Computed values

V₃B₂ (Cmcm); DFT (r2SCAN); density ρ 5.537 g cm⁻³; nearest-neighbor distance averaged over all atoms 2.069 angstrom; a-axis length 3.002 angstrom; b 9.200 angstrom; unit-cell edge length c 7.576 angstrom; B–neighbour distance averaged over the 6 closest atoms 2.152 angstrom [measured: V3B2 (tetragonal, P4/mbm): density = 5.75 g/cm³ (theoretical (X-ray) density)]
Ga₂GeO₅ (C2/c); DFT (r2SCAN); density ρ 5.497 g cm⁻³; nearest-neighbor distance averaged over all atoms 1.817 angstrom; a-axis length 10.53 angstrom; b 9.929 angstrom; unit-cell edge length c 10.13 angstrom; ∠(a, c) of the conventional cell 91.93 degrees [measured: Ga2GeO5 (Pnnm): density = 4.98 g/cm³]
Y₃NpSb₄ (Pm3̄m); DFT (PBEsol); density ρ 7.188 g cm⁻³; nearest-neighbor distance averaged over all atoms 3.058 angstrom; a-axis length 6.117 angstrom; Np–neighbour distance averaged over the 6 closest atoms 3.058 angstrom; Y–neighbour distance averaged over the 6 closest atoms 3.058 angstrom
BiPS (Pnma); DFT (PBEsol); density ρ 6.917 g cm⁻³; nearest-neighbor distance averaged over all atoms 2.547 angstrom; a-axis length 7.559 angstrom; b 3.662 angstrom; unit-cell edge length c 9.437 angstrom; S–neighbour distance averaged over the 4 closest atoms 2.857 angstrom
In2Cu2Hf2SeS5 (Pm); DFT (r2SCAN); density ρ 5.886 g cm⁻³; nearest-neighbor distance averaged over all atoms 2.532 angstrom; a-axis length 8.652 angstrom; b 3.720 angstrom; unit-cell edge length c 8.929 angstrom; ∠(a, c) of the conventional cell 110.7 degrees
SrCaNi₄F₁₂ (C2/m); DFT (r2SCAN); density ρ 4.111 g cm⁻³; nearest-neighbor distance averaged over all atoms 2.032 angstrom; a-axis length 11.40 angstrom; b 9.030 angstrom; unit-cell edge length c 5.209 angstrom; ∠(a, c) of the conventional cell 117.2 degrees
Hf3ZrNi4Ge4 (Pm); DFT (r2SCAN); density ρ 10.49 g cm⁻³; nearest-neighbor distance averaged over all atoms 2.506 angstrom; a-axis length 6.500 angstrom; b 3.854 angstrom; unit-cell edge length c 7.276 angstrom; ∠(a, c) of the conventional cell 90.12 degrees
Y₄AlFe₃I₄ (Cm); rev-vdW-DF2; density ρ 5.543 g cm⁻³; nearest-neighbor distance averaged over all atoms 2.747 angstrom; a-axis length 24.30 angstrom; b 3.956 angstrom; unit-cell edge length c 6.870 angstrom; ∠(a, c) of the conventional cell 106.3 degrees
Ga₆AsP₄Sb (P1); hybrid DFT (HSE06); density ρ 4.611 g cm⁻³; nearest-neighbor distance averaged over all atoms 2.351 angstrom; a-axis length 6.850 angstrom; b 6.852 angstrom; unit-cell edge length c 6.928 angstrom; P–neighbour distance averaged over the 4 closest atoms 2.368 angstrom
NbV₃O₁₀ (Pm); HSE06+D3; density ρ 3.784 g cm⁻³; nearest-neighbor distance averaged over all atoms 1.712 angstrom; a-axis length 4.160 angstrom; b 3.611 angstrom; unit-cell edge length c 11.85 angstrom; ∠(a, c) of the conventional cell 90.44 degrees
chalcopyrite ZnSiAs₂; DFT (PBEsol); density ρ 4.724 g cm⁻³; nearest-neighbor distance averaged over all atoms 2.387 angstrom; a-axis length 5.594 angstrom; unit-cell edge length c 10.93 angstrom; As–neighbour distance averaged over the 4 closest atoms 2.404 angstrom [measured: density = 4.7 g/cm³ (chalcopyrite), a = 5.612, c = 10.887 Å (chalcopyrite, single crystal, 300 K, X-ray Bond method)]
Ca6MoWO12 (R-3); hybrid DFT (HSE06); density ρ 4.250 g cm⁻³; nearest-neighbor distance averaged over all atoms 2.037 angstrom; a-axis length 9.357 angstrom; unit-cell edge length c 11.01 angstrom; Mo–neighbour distance averaged over the 6 closest atoms 1.919 angstrom; W–neighbour distance averaged over the 6 closest atoms 1.922 angstrom
Cd3HgBeSTe4 (Pm); DFT (r2SCAN); density ρ 5.896 g cm⁻³; nearest-neighbor distance averaged over all atoms 2.635 angstrom; a-axis length 7.631 angstrom; b 4.419 angstrom; unit-cell edge length c 18.37 angstrom; ∠(a, c) of the conventional cell 97.89 degrees
Hg₂AlGa₃Se₄ (Cm); DFT (PBEsol); density ρ 5.974 g cm⁻³; nearest-neighbor distance averaged over all atoms 2.614 angstrom; a-axis length 22.01 angstrom; b 3.734 angstrom; unit-cell edge length c 6.473 angstrom; ∠(a, c) of the conventional cell 95.03 degrees
Ca₆Cu₂N₄SO (I4/mmm); DFT (r2SCAN); density ρ 3.426 g cm⁻³; nearest-neighbor distance averaged over all atoms 2.177 angstrom; a-axis length 5.128 angstrom; unit-cell edge length c 17.39 angstrom; O–neighbour distance averaged over the 6 closest atoms 2.478 angstrom; S–neighbour distance averaged over the 6 closest atoms 2.597 angstrom
YMn₃Ga₄O₁₂ (Im3̄); hybrid DFT (HSE06) (remark: not the ground state); density ρ 6.067 g cm⁻³; nearest-neighbor distance averaged over all atoms 1.952 angstrom; a-axis length 7.348 angstrom; Ga–neighbour distance averaged over the 6 closest atoms 1.967 angstrom